| Formula | Space group | System | Method | Remark | Result |
|---|---|---|---|---|---|
| gas-phase abstraction pathway from Nb(CH3)3Cl2 + H to Nb(CH2)(CH3)2Cl2 + H2 | - | - | transition-state theory with Eckart tunneling on PBE0-D3(BJ)//ωB97X-D3(BJ) | not checked against measurements | log10(k∞/cm³ molecule⁻¹ s⁻¹) at 100 °C -11.9; log10(k∞/cm³ molecule⁻¹ s⁻¹) at 200 °C -11.6; log10(k∞/cm³ molecule⁻¹ s⁻¹) at 300 °C -11.3; log10(k∞/cm³ molecule⁻¹ s⁻¹) at 400 °C -11.1 |
| silicon carbide | F-43m | B_i at the Si core of the Lomer edge dislocation, Burgers vector 1/2⟨110⟩, line along ⟨110⟩, glide plane (001), core structure: 5/7 ring, one defect per 12.3 Å of line | dielectric-dependent r²SCAN hybrid on r²SCAN geometries | the same calculation in r2SCAN missed its lab check in Si; the crystal between the cell's cores is strongly sheared | defect–dislocation interaction energy at EF = Eg/2 above the VBM, attraction counted as positive, charge +1 at the core and +3 in bulk 4.13 eV |
| O-precovered Ru(0001) (0.25 ML, hcp sites, 2×2) | - | C atom (in C14H17Ru; bonded to H, 2 C and Ru, and to Ru of the surface) of the adsorbed product of the step Ru(EtCp)2 → C14H17Ru* + H* (Ru(EtCp)2 dissociates at a C-H bond of an ethyl's CH3), 0.99 nm⁻² coverage | PBEsol ΔSCF on r²SCAN+rVV10 geometries | not checked against measurements; the product may have lower forms | core-level C 1s binding-energy shift (relative to C bonded to H, 2 C and Ru in gaseous Ru(EtCp)2, the lower in binding energy of 2 such, after adding the adsorbate-free surface's work function) -0.06 eV |
| vitreous MgSiO3 | - | reaction Si-O + H2 → Si-H + H-O of one molecule with one Si-O bond, lowest identified by screening such bonds | rev-vdW-DF2 on r²SCAN+rVV10 geometries | barely checked against measurements; a learned potential made the glass; probably about 0.2 eV too low, to judge by coupled cluster on molecules; the search is unsure in glasses with a metal | transition-state energy relative to the gas-phase molecule and pristine glass 1.56 eV |
| β-gallia | - | (In_Ga + Va_Ga) complex, charge -2, spin 1/2, on the Ga site with 4 O at a mean 1.84 Å and the Ga site with 6 O at a mean 2.00 Å, about Cs symmetry, nucleus: In with 6 O at 2.08 to 2.23 Å, part of the defect, 6.8 Å from the atom with the most spin | PBEsol on HSE06 geometries | the isotropic part lacks core polarization | isotropic hyperfine coupling constant a_iso for ¹¹⁵In -1.42 MHz; b(¹¹⁵In) (A∥ = a + 2b) 0.11 MHz |
| reaction NiCp(NO)* → Ni(NO)* + (Cp)* on Ni-terminated δ-Ni2Si(100) (axes b < a < c) precovered with 22.9 Ni per nm² | - | supercell area of 1.05 nm² | optB88-vdW//rev-vdW-DF2 | the same calculation in rev-vdW-DF2 missed its lab check on clean surfaces' barriers; the saddle has no imaginary mode on a rigid slab; the clean surface was searched harder than the layer | change in apparent activation energy relative to the clean surface, both measured from the gas phase -1.77 eV |
| hydroxylated monoclinic HfO2(-111) surface (2.3 terminal OH/nm², 2.3 bridging OH/nm²) | - | surface O atom (bonded to 3 Hf, and to Zr of the adsorbate; 1.5 Å below the adsorbate-free surface's top heavy atom) beside the adsorbed product of the step O-H* + O-Zr(NMe2)3* → (O)2Zr(NMe2)2* + HNMe2 (earlier: Zr(NMe2)4 binds at O-H and loses NMe2 as HNMe2), 0.76 nm⁻² coverage | HSE06 ΔSCF on r²SCAN+rVV10 geometries | its lab check passed, but had no case like this; the product may have lower forms | O 1s BE (vs. E_vac of the adsorbate-free surface, one-point calibration to experiment) 535.29 eV; O 1s BE shift from the substrate signal 0.09 eV |
| Pd2Si | P-62m | Fe2P-type structure, in shear on (0001) along [-12-10], other stresses relaxed | DFT (r2SCAN) | - | volumetric strain at a shear strain of 1.4% 0.0 %; volumetric strain at a shear strain of 3.5% 0.2 %; volumetric strain at a shear strain of 7% 0.6 %; volumetric strain at a shear strain of 10.5% 1.5 %; volumetric strain at a shear strain of 12.2% 2.0 %; volumetric strain at a shear strain of 14% 2.6 % |
| amorphous multicomponent oxide with In, Ga and Zn cations in a mole ratio of 3:2:1 | - | O atom (bonded to 2 Ga and 1 Zn; 2.82 Å from the defect) at interstitial H (charge +1; as a hydroxyl; nearest metals Ga at 2.5 Å, In at 2.6 Å, In at 2.8 Å, In at 3.1 Å and In at 3.3 Å) | DFT (r2SCAN) | such values missed their lab check; a learned potential made the glass | ¹⁷O NMR quadrupolar coupling parameter C_Q 5.67 MHz; quadrupole asymmetry parameter η 0.33 |
| (100) face of silicon in the 2×1 reconstruction, with each dimer passivated by one NH2 and one H and NH2 confined to one side of the row | - | etch step (*Si)2(*SiH)Si(NH2) + HF(g) + HF(g) → (*Si)(*SiH)SiF(NH2) + *SiH + HF(g) (HF breaking the Si-Si back bond, with a second HF as the proton's relay), cell area 1.18 nm² | transition-state theory on HSE06-D3(BJ)//r²SCAN+rVV10 | r2SCAN+rVV10 missed its lab check on barriers; a higher saddle may lie on the way; a lower path may exist; the relay never takes the proton | log₁₀[k(25 °C)/s⁻¹] for reaction from the adsorbed complex -22.8; log₁₀[k(250 °C)/s⁻¹] for reaction from the adsorbed complex -7.0; log₁₀[k(600 °C)/s⁻¹] for reaction from the adsorbed complex 1.6 |
| Al3Pt2 | P-3m1 | freestanding 0.65-nm-diameter nanowire oriented along the [10-10] direction, 15 atoms/cell, cell formula Al9Pt6 | DFT (r2SCAN) | this method missed its lab check on elements' work functions; partly reconstructed from the ideal cut | work function 4.38 eV |
| ordered Mg0.5Zn0.5O | Pmc2_1 | Cl_O center, ordered alloy, 2a site coordinated by 2 Mg and 2 Zn at an average distance of 1.98 Å | hybrid DFT (HSE06) | a further charge may be stable; this method missed its lab check | maximum stable charge state 1 e; lower limit of the stable charge states 0.00 e |
| alpha-Al2O3 | R-3c | Re on Al's site, charge -1, spin 1/2, about C1 symmetry, nucleus: Re with 6 O at 2.08 to 2.13 Å, part of the defect and with the most spin | DD-PBE0 on HSE06 geometries | transition-metal guests' couplings missed their lab check; the orbital term is left out, and may be large | anisotropic ¹⁸⁷Re hyperfine constant b (A∥ = a + 2b) -231 MHz |
| shorted capacitor of monoclinic (P21/c) ZrO2 (001) between RuAl(110) electrodes | - | 8 cation planes thick, clamped to the polar phase's lattice, twofold axis a along the polar phase's long axis, CsCl-type RuAl strained to fit the film, abrupt single-domain model, at the narrower of its two interfaces | r²SCAN+rVV10 | not checked against measurements | N_contacts/A for Zr(film)–Ru(electrode) 13.8 per nm²; shortest Zr(film)–Ru(electrode) distance 2.66 Å; average Zr(film)–Ru(electrode) contact distance 3.18 Å; N_contacts/A for Zr(film)–Al(electrode) 13.8 per nm²; shortest Zr(film)–Al(electrode) distance 2.88 Å; average Zr(film)–Al(electrode) contact distance 3.24 Å |
| bixbyite Y2O3(111) ALD starting surface with 3.1 bridging hydroxyls (OH) per nm² | - | reaction O-H* + Y(EtCp)3 → O-Y(EtCp)2* + EtCpH (first ligand exchange), 1.94 nm² supercell | r²SCAN+rVV10 | - | Bader charge on the reacting O atom in the transition state -1.39 e; Bader charge on the reacting H atom in the transition state 0.37 e; Bader charge on the reacting Y atom in the transition state 2.01 e |
| Ga-Zn-O in the amorphous phase (Ga:Zn at. ratio 1:5) | - | O atom (neighbours Ga at 1.84 Å (which has 4 O), Zn at 1.98 Å (4 O), Zn at 2.00 Å (4 O)), defect-free, melt-quenched sample 7, broadened by 1 eV, energy scale aligned to the experimental peak of ZnO | r²SCAN with half a core hole | such values missed their lab check; a learned potential made the glass | oxygen K-edge XAS onset (0.25 Mb cross-section threshold) 531.88 eV; O K-edge XAS intensity-weighted average energy (IWAE, 528–548 eV) 538.86 eV; E_peak (O K-edge XAS, peak 1 of 2) 538.3 eV; hν at the 2nd of 2 O K-edge absorption maxima 546.9 eV |
| titanium monosilicide | Pnma | I_i center, alternative low-energy site, I kicks out a host Si atom and occupies its site, coordinated by 7 Ti and 4 Si, 0.10 Å from the nearest ideal Si position, with host Si displaced off-lattice | DFT (r2SCAN) | - | I Bader charge -0.92 e; volume of the I atom's Bader basin 24.0 Å^3 |
| purple gold | Fm-3m | Rh_Au center | DFT (r2SCAN) | not checked against measurements | defect formation energy of dissolved Rh, chemical potentials fixed by bulk Rh and bulk Au -0.85 eV |
| V_O near the orthorhombic HfO2(100)/amorphous Al2O3 interface | - | 5.8 Å into the orthorhombic HfO2 from interface 2, at a site bonded to 3 Hf, Fermi level at the VBM of orthorhombic HfO2, against O2 molecules | DFT (r2SCAN) | one site in one model; not checked against measurements | ΔEf, charge state +2 0.62 eV; ΔEf, charge state +1 3.50 eV; ΔEf, charge state 0 6.89 eV; ΔEf, charge state -1 11.46 eV; ΔEf, charge state -2 16.00 eV |
| the reaction CH3C(CH2)NCCHN* → CH3C(CH)NCCHN* + H* on Co/Si-terminated CoSi2(110) | - | - | RPBE//rev-vdW-DF2 | not checked against measurements | reaction energy E_rxn, non-interacting separate adsorbates -0.04 eV |
| reaction Cu(P(CH3)3)Cp(g) + 23/2 O3(g) → Cu(s) + P(CH3)3(g) + 4 CO2(g) + CO(g) + 23/2 O2(g) + 5/2 H2O(g) | - | - | r²SCAN+rVV10//rev-vdW-DF2 | this method missed its lab check, putting depositions too far uphill | reaction energy from total electronic energies -44.03 eV; Gibbs reaction energy at 200 °C, all gases at 1 bar each -49.03 eV; Gibbs reaction energy at 300 °C, all gases at 1 bar each -50.10 eV; Gibbs reaction energy at 400 °C, all gases at 1 bar each -51.14 eV |
| MgCp2 adsorbed on fluorinated wurtzite ZnO(10-10), with 11.9 F per nm² | - | coverage 0.75 per nm², reacted: split into MgC5H5 (on F and O) and C5H5 (on Zn), 5 Mg-C bonds opened | rev-vdW-DF2//r²SCAN+rVV10 | not checked against measurements; the surface is metastable, as it has a lower form; other products may be lower | ΔE_ads, reactive, from the gas phase (exothermic < 0) -2.21 eV |
| Mg substituting for Al at the coincidence interface of Al-terminated θ-CuAl2(001) with two sheets of graphene | - | substituting on the most compressed Al site, one solute atom per 1.08 nm², matched at 3:20 surface cells, rotated by 15°, graphene strained by 3.5% and -0.4% | r²SCAN+rVV10 | not checked against measurements; an idealized interface, with no sites tried inside the graphene | bulk-to-segregation-site energy difference for the solute, substitutional in bulk CuAl2 as reference (negative = exothermic segregation) 0.12 eV |
| aq. reaction producing SiH3Br + GeH2Br(SiH3) from Br2 + GeH2(SiH3)2 | - | non-ionized species at 1 mol·L⁻¹ in pure water, solvent not modeled explicitly | PBE0-D3(BJ)/SMD//B3LYP-D4 | checked against only a few measurements | change in Gibbs energy on reaction at 25 °C -245.6 kJ mol⁻¹ |